Simulation summary

## TiWHf2O8 (C2/m), ε_biax = +0.8% in the (010) plane
SCAN results
remark: doubtful
density of states within about 0.4 eV of the Fermi level: 0.504 states/eV per atom

## Sc2BN3 (C2/m)
PET-OMat-S (machine-learned potential) results
lowest optical phonon at the zone centre (negative if imaginary): -107.7 cm⁻¹